First-principles data

an intermediate of the gas-phase protolysis Pt(MeCp)(CH3)3 + HBr → Pt(MeCp)(CH3)2Br + CH4 (singlet state, with the old Pt-C and the new H-C as its only reacting bonds) was studied in ωB97X-D3(BJ), where its H-C distance (bond that the reaction forms) equals 1.15 Å and its H-C Mayer bond order (bond that the reaction forms) equals 0.72.

Within DD-PBE0 on HSE06 geometries, a Si–vacancy defect pair (Si_Ga–V_P) in gallium monophosphide (GaP) (charge +1, spin 1/2, about Cs symmetry, nucleus: Ga with 3 P at 2.38 to 2.44 Å, 3.65 Å from the atom with the most spin, mean of 2 alike) (remark: this charge is never the stable one) is found to have a net spin on the atom (in its Voronoi cell) of 0.085 electrons.

A Zn atom (bonded to 4 O; 3.87 Å from the defect) at interstitial H (charge -1; as a hydroxyl; nearest metals Zn at 2.3 Å, Zn at 2.4 Å, Ga at 2.6 Å, Zn at 2.9 Å and Ga at 2.9 Å) in amorphous oxide of Ga and Zn in the atomic ratio 1:1 was studied in LAK on r2SCAN geometries (remark: such values missed their lab check; a learned potential made the glass; metals trap two of the electrons; includes a lasting rearrangement of the glass), where its quadrupole coupling C_Q of ⁶⁷Zn equals 13.1 MHz.

SiH3CH3/NbSi2(10-12) (Si-terminated, Si precoverage 13.7 nm⁻²) (in-plane cell area 1.53 nm²) was studied in RPBE//rev-vdW-DF2 (remark: the same calculation in rev-vdW-DF2 missed its lab check on clean surfaces; the layer has a lower arrangement that the search missed), where its adsorption energy (negative if bound) equals 0.23 eV.

Within rev-vdW-DF2, adsorbed MoO2Cl2 on Mo(321) with preadsorbed Cl at 7.2 atoms/nm² (in-plane cell area 1.11 nm²) (remark: the layer rearranges into a higher form than its reference, and a lower one may exist) is found to have a net Bader charge on the adsorbate of -2.01 e, a work function change on adsorption of 0.09 eV and a highest harmonic wavenumber of the adsorbate of 584 cm-1.

Within rev-vdW-DF2, the band of the O-H stretch of hydrogen-bonded OH bonded to Si (the lower in wavenumber of 2 such; one mode per cell) at the reacting site after the step O-SiMe3* + ZrCp(NMe2)3 → O-Zr(C5H5)(NMe2)2* + SiMe3(NMe2) (earlier: SiMe3(NMe2) binds at O-H and loses NMe2 as HNMe2) on Q³ α-cristobalite SiO2(101) surface (4.9 SiOH nm⁻²) (in-plane cell area of 1.6 nm²) (remark: such values missed their lab check in r2SCAN+rVV10; the product may have lower forms) is found to have a harmonic wavenumber of 2393 cm-1.

Within ωB97M-V/C-PCM//B3LYP-D4, the aqueous cleavage of the Si-O bond of Si-OH at a corner of the cage Si4O6, whose other corners bear H (a cluster model of SiO2) by water (associative route in pure H₂O, 3 explicit waters in addition to the reactants) (remark: this method missed its lab check; in ωB97M-V/SMD it lies below a neighboring minimum, so is no barrier from that side) is found to have a Gibbs energy of the second transition state relative to the separated reactants (H transfer, 25 °C) of 46.7 kJ/mol and a Gibbs energy of the third transition state relative to the separated reactants (H transfer, 25 °C) of 47.5 kJ/mol.

Within HSE06 on r2SCAN geometries, an O atom (bonded to 4 Zn at 1.92 to 2.10 Å) in amorphous Ga-Zn oxide (Ga:Zn = 1:2) (defect-free, quenched sample 5) (remark: such values missed their lab check; a learned potential made the glass) is found to have a quadrupole coupling C_Q of ¹⁷O of 2.66 MHz.